compound, symmetry, case, functional, remark, substitution energy [eV]
orthorhombic Ag2GeS3, Cmc21, "In-on-Ge substitution (In_Ge), 1 in 6", SevenNet-l3i5 (machine-learned potential), -, -0.13
hexagonal titanium niobium nitride TiNb2N3, P-6m2, "C-on-N substitution (C_N) (next to 6 Nb), 1 in 12", MS-PBEl, doubtful: it includes the strain energy of another functional's geometry, 1.81
monoclinic zirconium titanium tin telluride Zr2TiSnTe8, P2/m, "Se-on-Te substitution (Se_Te) (next to 1 Sn, 1 Ti and 1 Zr), 1 in 16", r2SCAN+SOC, doubtful: it includes the strain energy of another functional's geometry, -0.59
chalcopyrite AgAlS2, -, "B-on-Al substitution (B_Al), 1 in 10", GGA-PBEsol, -, 2.06
tetragonal MgNiAu6 intermetallic, P4/mmm, "Ca-on-Mg substitution (Ca_Mg), 1 in 4", r2SCAN meta-GGA, -, -0.22
Sc4C3, I-43d, "Fe substituting for Sc, 1 in 16", GGA-PBEsol, doubtful, 2.12
CsRbAg2ZrTe4, P2, "Bi substituting for Te (site 1 of 2), 1 in 16", r2SCAN meta-GGA, -, 2.02
MgHg2Zn3Te6, P3m1, "Al substituting for Hg (site 2 of 2), 1 in 8", r2SCAN+D3(BJ)-ATM, doubtful, 0.04
orthorhombic Ba2AgZn3 intermetallic, Fmmm, "Au-on-Ag substitution (Au_Ag), 1 in 4", r2SCAN meta-GGA, -, -1.02
monoclinic Ge8SSe7, Cm, "Bi-on-Se substitution (Bi_Se) (site 1 of 5), 1 in 14", HSE06 hybrid DFT, doubtful: it includes the strain energy of another functional's geometry, 2.11
monoclinic Y4AgSeS2, P2/m, "Br-on-S substitution (Br_S) (site 2 of 2), 1 in 8", DFT-LDA, doubtful: it includes the strain energy of another functional's geometry, 2.21
monoclinic yttrium nickel aluminum silicide Y2NiAl4Si2, C2/m, "Pd-on-Ni substitution (Pd_Ni), 1 in 4", r2SCAN meta-GGA, -, -0.26
tetragonal cadmium mercury zinc sulfide CdHg2ZnS4, I-42m, "Cu-on-Zn substitution (Cu_Zn), 1 in 4", r2SCAN+SOC, -, 1.80
Pb6SnS7, Immm, "As substituting for S (site 4 of 4), 1 in 14", GGA-PBEsol, doubtful: it relaxed to a cell whose proportions differ from the given one's by over 8%, 1.33
tetragonal Pt2CuAl intermetallic, P4/mmm, "As-on-Al substitution (As_Al), 1 in 8", r2SCAN+rVV10, -, 2.80
trigonal tantalum nitride Ta2N, P-31m, "Cr-on-Ta substitution (Cr_Ta), 1 in 18", r2SCAN+rVV10, doubtful: it includes the strain energy of another functional's geometry, 1.42